First-principles data

* quartz (SiO$_2$) (P3$_2$21), Cu interstitial defect complexed with a N atom occupying an O lattice site, charge -1, spin 1/2, about C1 symmetry, nucleus: O with 2 Si at 1.61 to 1.62 Å, 3.11 Å from the atom with the most spin: r²SCAN on HSE06 geometries (remark: this charge is never the stable one; in a test radical the isotropic part was over 25% off the all-electron value) isotropic ¹⁷O hyperfine coupling a -8.25 MHz, axial ¹⁷O hyperfine coupling b (A∥ = a + 2b) -1.02 MHz
* monoclinic ZrO$_2$, Zr self-interstitial, charge +3, spin 1/2, about C1 symmetry, nucleus: O with 4 Zr at 2.07 to 2.30 Å, 4.02 Å from the atom with the most spin: HSE06 isotropic ¹⁷O hyperfine coupling a -0.60 MHz, axial ¹⁷O hyperfine coupling b (A∥ = a + 2b) -2.20 MHz, quadrupole coupling eQVzz/h of ¹⁷O 0.75 MHz, field-gradient asymmetry η 0.44, net spin on the atom (in its Voronoi cell) 0.016 electrons, net p spin on the atom (in its PAW sphere) 0.007 electrons
* m-HfO$_2$, Fe atom occupying a Hf lattice site, charge -1, spin 5/2, about C1 symmetry, nucleus: O with 3 Hf at 2.11 to 2.19 Å and 1 Fe at 2.30 Å, 2.3 Å from the atom with the most spin: PBEsol on HSE06 geometries isotropic ¹⁷O hyperfine coupling a -7.20 MHz, axial ¹⁷O hyperfine coupling b (A∥ = a + 2b) -1.93 MHz, quadrupole coupling eQVzz/h of ¹⁷O -1.21 MHz, net spin on the atom (in its Voronoi cell) 0.057 electrons
* alpha-Al$_2$O$_3$ (R-3c), Sb atom occupying an Al lattice site, charge -3, spin 1/2, about C1 symmetry, nucleus: O with 3 Al at 1.78 to 1.86 Å and 1 Sb at 2.34 Å, 2.34 Å from the atom with the most spin: PBEsol on HSE06 geometries (remark: this charge is never the stable one) isotropic ¹⁷O hyperfine coupling a -108 MHz, axial ¹⁷O hyperfine coupling b (A∥ = a + 2b) -15.7 MHz, quadrupole coupling eQVzz/h of ¹⁷O 3.25 MHz, net spin on the atom (in its Voronoi cell) 0.111 electrons
* HfSiO4 (I41/amd), Si on Hf's site, charge -1, spin 1/2, about C1 symmetry, nucleus: O with 2 Si at 1.65 to 1.75 Å and 1 Hf at 2.35 Å, 1.75 Å from the atom with the most spin: DD-PBE0 on HSE06 geometries isotropic ¹⁷O hyperfine coupling a -78.4 MHz, axial ¹⁷O hyperfine coupling b (A∥ = a + 2b) -7.70 MHz, quadrupole coupling eQVzz/h of ¹⁷O -5.03 MHz, net spin on the atom (in its Voronoi cell) 0.049 electrons
* InGaZnO$_4$ (P2/m), zinc–oxygen divacancy, Ga and Zn ordered in rows, charge +1, spin 1/2, on the O site with 2 Ga and 2 Zn at a mean 1.99 Å, about C1 symmetry, nucleus: O with 1 Zn at 2.03 Å and 3 In at 2.13 to 2.17 Å, 2.73 Å from the atom with the most spin: r²SCAN on HSE06 geometries (remark: in a test radical the isotropic part was over 25% off the all-electron value) isotropic ¹⁷O hyperfine coupling a -4.32 MHz, axial ¹⁷O hyperfine coupling b (A∥ = a + 2b) -12.4 MHz